First-principles data

RhPdCuGa in F-43m, no. 216
functional: r2SCAN
mean Bader basin volume (Rh): 16.0 Å³
mean Bader basin volume (Pd): 15.6 Å³
mean Bader basin volume (Cu): 10.6 Å³
mean Bader basin volume (Ga): 11.1 Å³